First-principles data

PBEsol gives Hf2V3Co [R-3m] (-1% uniaxial strain along [11-20]) a volume of 15.0 Å³/atom. PET-OMAD-S (machine-learned potential) predicts that monoclinic BaAs₃ [C2/m, no. 12] ((001) plane strained biaxially by +1.6%, remaining dimensions unchanged) (remark: without LO-TO splitting) has a highest zone-center phonon frequency of 235 cm-1. HSE06 gives cubic In₂Pt [Fm3̄m, no. 225] ([110] axis strained uniaxially by +1.5%) a density of states within about 0.2 eV of the Fermi level of 0.332 states/eV per atom, a mean Fermi velocity of 13.10 10⁵ m/s, an energy relative to the unstrained cell of 1.743 meV/atom and a uniaxial stress, positive in tension of 1.774 GPa. PET-OMat-S (machine-learned potential) predicts that orthorhombic GeSi₂ [Imma, no. 74] has a volume of 21.4 Å³/atom. r2SCAN predicts that hexagonal Cu₃Ge [P6₃/mmc, no. 194] has a density of states within about 0.2 eV of the Fermi level of 0.251 states/eV per atom and an energy relative to the Pm-3m structure of -18.58 meV/atom. r2SCAN gives Ta5Cu [Cmmm] a density of states within about 0.2 eV of the Fermi level of 1.039 states/eV per atom, a Drude plasma energy (mean over directions) of 5.114 eV and a resistivity times mean free path, ρλ (mean over directions) of 8.232 10⁻¹⁶ Ω m². r²SCAN+SOC gives cubic SnTi₃H [Pm3̄m, no. 221] a volume of 14.4 Å³/atom. PBEsol predicts that tetragonal Al₂InNAs₂ [I4̄m2, no. 119] (under biaxial strain of +1% in the (001) plane) has a volume of 19.1 Å³/atom.